DFT results

Compound  Symmetry  Case  Functional  Result  observed
AlHf9In2  No. 123  neutral v_In defect, 24-atom cell  AM05  DOS within ~0.4 eV of E_F 0.919 states/eV per atom  -
Au4Y2Zn5  No. 69  neutral v_Zn defect (site 1 of 3), 33-atom cell, from the pure elements  DFT-PBEsol  E_form 1.14 eV  -
N2TaY  No. 62  La_Y defect, 1 in 8  r²SCAN+D3(BJ)  substitutional energy 1.16 eV  -
NbSe8Zr3  No. 166  two-dimensional (2D) nanosheet, 1 layer  TM  vacuum work function 5.15 eV  -
GaSn2Ti6  No. 157  neutral Ga_Sn defect, 27-atom cell  SCAN+rVV10  DOS within ~0.4 eV of E_F 0.925 states/eV per atom  -
ordered Ta0.5Nb0.5C  No. 157  neutral v_Nb defect (3-fold site), 36-atom cell  DFT (r2SCAN)  average outward displacement of the defect's nearest neighbors 0.440 Å; maximum change in position of a host atom 0.443 Å  -
AlSnS2  R-3m  neutral S-on-Al antisite, 28-atom cell  DFT (LDA)  DOS within ~0.4 eV of E_F 0.161 states/eV per atom  -
AuCa5Zn4  No. 123  -  r²SCAN+D3(BJ)-ATM  ΔE_f -0.35 eV atom⁻¹  -
Au5SnY6  No. 65  (010) facet, 7.6 Å film  HISS  vacuum work function 3.40 eV  -
CaI2  R-3m  -  HLE17  theoretical VBM–CBM gap 4.21 eV  CaI2 (P-3m1): band gap = 6.0 eV
C3Hf2Nb2  No. 12  (001) facet, 5.3 Å film  DFT (r2SCAN)  surface energy 2.45 J m⁻²  -
La3MgO  No. 221  neutral Mg_La defect, 40-atom cell  vdW-DF2  DOS within ~0.4 eV of E_F 0.930 states/eV per atom  -
TlI3 (thallium triiodide)  No. 62  (010) facet, 12.4 Å film  hybrid DFT (HSE06)  ionisation energy 6.64 eV  -
BeNaP  No. 129  (100) facet, 13.1 Å film  sX-LDA  theoretical VBM–CBM gap 1.57 eV  -
Cu5Ni  No. 164  (11-20) facet, 3.8 Å film  WC  DOS spin polarization near E_F -27.18 %; largest single-site spin moment (m_max) 0.632 μB  -
AgBaFS  No. 129  (100) facet, 4.2 Å film  HISS  ionisation energy 5.08 eV  -
ZrTi4NbN6  P2/m  -  MN15-L  DOS within ~0.4 eV of E_F 0.412 states/eV per atom  -
LaS6Y3  No. 11  -  hybrid DFT (HSE06)  theoretical VBM–CBM gap 1.89 eV  -
CaCs2S3SeZn2  No. 8  -  DFT (r2SCAN)  average electron effective mass 0.31 m0  -
CsLiMoO4 (cesium lithium molybdate)  No. 173  -  hybrid DFT (HSE06)  ρ 3.606 g/cm^3; avg. NN distance r_NN 1.976 Å; a 5.733 Å; unit cell dimension c 9.701 Å; average bond length from Cs to its 3 closest atoms 3.099 Å  -
Li2O3Ta  No. 12  neutral v_Li defect (site 3 of 3), 36-atom cell  HSEsol  theoretical largest gap near E_F 2.839 eV; theoretical energy gap between occupied and unoccupied states 0.169 eV; total spin magnetic moment of the cell 0.999 μB; largest single-site spin moment (m_max) 0.176 μB  -
CuO (cupric oxide)  No. 131  -  PBEsol+DMFT  theoretical VBM–CBM gap 2.28 eV  -
Br2GeI2Rb2  No. 139  (100) facet, 13.6 Å film  hybrid DFT (HSE06)  avg. NN distance r_NN 3.044 Å; geometric slab thickness excluding atomic radii 11.20 Å; shortest interatomic distance d_min 2.600 Å  -
AlBNa2S4  No. 5  -  DFT-PBEsol  strong optical absorption onset E_onset at 10 μm⁻¹ 4.216 eV; reflectance (589 nm) 17.18 %; index of refraction n for 589 nm light 2.416; Im(ñ) at 589 nm 0.000; index of refraction n for 193 nm light 2.467; Im(ñ) at 193 nm 2.067  -